(-111) face of β-ZrF4, ligand transfer F* + Hhfac → hfac* + HF, which hands hfac to a top Zr atom (originally bonded to 6 F), 1.80 nm^2 surface supercell by r2SCAN+rVV10 => interatomic O-Zr distance in the activated complex (bond made by the reaction) 2.09 Å, interatomic H-F distance in the activated complex (bond made by the reaction) 0.99 Å, H-O separation at the saddle point (bond broken in the reaction) 1.43 Å, F-Zr separation at the saddle point (bond broken in the reaction) 2.27 Å, lower bound on the imaginary frequency of the transition state 83 cm-1